First-principles data

In₂GaAlN₄ (Cm), -2% uniaxial strain along [100]; DFT (PBE); lattice constant a 12.11 Å; lattice constant b 3.376 Å; lattice constant c 5.859 Å; density 5.942 g/cm³; mean distance to the nearest neighbour 1.982 Å; shortest distance from Ga to its first shell of neighbours 1.935 Å
CoAl (C2/m), no spin; DFT (PBE); lattice constant a 8.457 Å; lattice constant b 3.845 Å; lattice constant c 4.953 Å; density 5.886 g/cm³; mean distance to the nearest neighbour 2.432 Å [experimental value: CoAl (B2, Pm-3m): density 6.14 g/cm³ (from lattice parameters)]
Na₃Cl₂I (P-3m1); DFT (PBE); lattice constant a 4.226 Å; lattice constant c 10.35 Å; density 2.767 g/cm³; mean distance to the nearest neighbour 2.949 Å; shortest distance from Na to its first shell of neighbours 2.906 Å; longest distance from Na to its first shell of neighbours 3.167 Å
HfTaC2 (P4/mmm); DFT (PBE); lattice constant a 3.225 Å; lattice constant c 4.539 Å; density 13.48 g/cm³; mean distance to the nearest neighbour 2.270 Å; shortest distance from Ta to its first shell of neighbours 2.270 Å; longest distance from Ta to its first shell of neighbours 2.281 Å [experimental value: Ta0.5Hf0.5C (alloy, rock salt, Fm-3m): density 13.6 g/cm³ (X-ray diffraction)]